r2SCAN+rVV10 run on α-quartz SiO2(10-10) with 7.6 vicinal silanols per nm², after replacing 2.3 OH per nm² by F, reaction OH(surface) + 1/2 F2(g) → F(surface) + 1/2 O2(g) + 1/2 H2(g), A = 1.31 nm² per surface cell (remark: not checked against measurements) finished: mean ΔE_rxn from zero up to this coverage = -0.54 eV
r2SCAN on r2SCAN+rVV10 geometries run on bare Ru(0001) slab, O atom (bonded to C; one of 2 alike) of intact adsorbed dicobalt hexacarbonyl tert-butylacetylene, 0.63 nm⁻² coverage (remark: partly dissociated, with a bond stretched by over 18%) finished: Q_Bader of O (ground state) = -1.14 e
HISS run on Ga-on-Si substitution near the Si₃N₄/polar GaN interfaces, Ga-face (0001) GaN/a-Si₃N₄ interface 1, site 1.7 Å into the Si₃N₄, bonded to 4 N (remark: one site in one model; involves a charge at which the stack's own anions bond to each other; the same calculation in HSE06 missed its lab check) finished: effective correlation energy U_eff at charge state 0 = 0.66 eV
DFT-HSE06 run on substrate-free 1L-GaTe with one adsorbed Ni atom (remark: the same atoms are lower as another defect; not checked against measurements) finished: binding energy of the free neutral atom to the sheet (positive if bound) = 1.86 eV
HSE06 on r2SCAN geometries run on amorphous multicomponent oxide with In, Ga and Zn cations in a mole ratio of 2:1:3, O atom (bonded to 1 In, 1 Ga and 1 Zn; 3.07 Å from the defect) at an O vacancy holding two H (charge 0; as two H on metals; the missing O was bonded to 1 Ga and 3 Zn; nearest metals Zn at 1.9 Å, Zn at 2.0 Å, Zn at 2.5 Å, Ga at 3.2 Å and Zn at 3.3 Å) (remark: such values missed their lab check; a learned potential made the glass) finished: C_Q(¹⁷O) = 5.95 MHz
PBEsol on r2SCAN+rVV10 geometries run on anatase TiO₂ co-doped with 1 La and 1 V on Ti sites per 16 formula units, most stable arrangement identified, P1 cell fully relaxed at 0 GPa, ideal anatase axis convention with a ≤ b (remark: not checked against measurements) finished: mean Z*_aa(La) = 4.74 e, average Z*_bb(La) = 3.94 e, mean Z*_cc(La) = 4.88 e, mean Z*_aa(O) = -3.11 e, average Z*_bb(O) = -2.98 e, mean Z*_cc(O) = -2.77 e
DD-PBE0 on HSE06 geometries run on gallium nitride (GaN), B atom occupying a Ga lattice site neighboring a Be atom occupying a Ga lattice site, charge 0, spin 1/2, about Cs symmetry, nucleus: N with 1 B at 1.60 Å and 2 Ga at 2.01 Å, with the most spin finished: isotropic hyperfine parameter A_iso of ¹⁴N = 30.0 MHz, axial part b of the ¹⁴N hyperfine interaction (A∥ = a_iso + 2b) = 37.2 MHz, ¹⁴N NQCC = 3.87 MHz, net spin within the atom's Voronoi cell = 0.789 electrons
PBEsol on HSE06 geometries run on HfO₂ layer on the (110) surface of GaAs, As dangling bond (backed by three Ga) (charge 0; spin moment 1 μB; 1.1 Å into the GaAs from the interface; nearest its centre are As at 0.0 Å, Ga at 2.4 Å and Ga at 2.5 Å) in a stack (remark: atoms' shifts narrowly missed their lab check; one small model of the interface) finished: initial-state As 3d binding energy shift due to the defect, for a single atom 3.8 Å from the defect centre = 0.07 eV, defect-induced initial-state As 3d binding-energy shift averaged over 2 atoms 3.9 Å from the defect center (lower-valued of 2 site types at that distance) = -0.04 eV, defect-induced As 3d XPS binding energy shift in the initial-state approximation for the one atom of the higher-valued of 2 types located 3.9 Å from the center of the defect = 0.03 eV, initial-state ΔBE(As 3d) due to the defect (avg. of 2 atoms, 4.0 Å from defect center) = 0.00 eV, initial-state Hf 4f binding energy shift due to the defect, for a single atom 4.0 Å from the defect centre = -0.02 eV, initial-state As 3d binding energy shift due to the defect, for a single atom 4.1 Å from the defect centre = -0.02 eV